LaAlO3 glass, one Kr atom, most stable site in a single supercell, center 1.92 Å from the nearest unperturbed host atom, shortest guest–host distance d(Kr–O) = 2.87 Å / PBE0-D3(BJ) on r2SCAN+rVV10 geometries (remark: not checked against measurements; a learned potential made the glass; bonds of the glass change) / gas insertion energy E_ins (w.r.t. the free gas, negative for binding): 0.95 eV